First-principles data

1. amorphous InGaZnO4 of low density (4.75 g/cm³), In atom (bonded to 5 O; 3.76 Å from the defect) at an O vacancy holding one H (charge -1; as H on metal; the missing O was bonded to 2 In and 1 Ga; nearest metals Ga at 1.9 Å, In at 2.0 Å, In at 3.1 Å, Zn at 3.1 Å and In at 3.8 Å): HSE06 on r²SCAN geometries (remark: such values missed their lab check, which had only other elements; a learned potential made the glass; it may ionize in a larger cell; metals trap two of the electrons, and in HSE06 such forms are almost never as stable as charge +1) ¹¹⁵In nuclear quadrupole coupling constant (C_Q) -138 MHz
2. wurtzite GaN with Lu on 50% of the cation sites, stress-free, one quasi-random Ga24Lu24N48 cell, single domain: DFT-LDA (remark: the same calculation in r2SCAN+rVV10 missed its lab check) d33 37.3 pm/V, d31 -14.3 pm/V, d15 -3.0 pm/V, effective piezoelectric coefficient d33,f of a clamped film along c 15.09 pm/V